Calculated properties

According to TASK, a S_I center (2-fold site) in a sheet of PdTeI2 (dopant: S, 12.5%) (remark: doubtful) has a work function of 5.96 eV.